Simulation summary

Compound & Case & Method & Remark & Result \\
\hline
2H-MoS$_{2}$ (space group P63/mmc) with I replacing 2.08% of the S atoms (7.7×10²⁰ cm⁻³) & layered bulk crystal, periodic neutral dopants, pristine r2SCAN+rVV10 cell, no SOC & TASK on r2SCAN+rVV10 geometries & not checked against measurements; its carriers are neither clearly free nor bound & total spin moment per impurity 0.88 μB; local magnetic moment of I 0.05 μB; magnetic moment on the neighbours of I 0.71 μB \\
Ge-doped cubic BN (F-43m) with 1.56% of the N sites substituted (1.3×10²¹ cm⁻³) & neutral dopants in a periodic supercell, lattice constants fixed at the undoped r2SCAN values, 3m site symmetry, without SOC & HSE06 on r2SCAN geometries & not checked against measurements; another form is close in energy, and other methods may prefer it & total spin moment per impurity 1 μB; local magnetic moment of Ge 0.30 μB; magnetic moment on the neighbours of Ge 0.28 μB \\
HfS$_{2}$ (P-3m1) with V replacing 4.17% of the Hf atoms, i.e. 6.2×10²⁰ V atoms per cm³ & layered bulk crystal, periodic neutral dopants, pristine r2SCAN+rVV10 cell, no SOC & TASK on r2SCAN+rVV10 geometries & not checked against measurements & total spin moment per impurity 1 μB; local magnetic moment of V 1.35 μB; magnetic moment on the neighbours of V -0.26 μB \\
HfS2 (P-3m1) with P on 1.04% of the S sites (3.1×10²⁰ cm⁻³) & layered bulk crystal, periodic neutral dopants, pristine r2SCAN+rVV10 cell, no SOC & LAK on r2SCAN+rVV10 geometries & not checked against measurements & total spin moment per impurity 1 μB; local magnetic moment of P 0.33 μB; magnetic moment on the neighbours of P 0.02 μB \\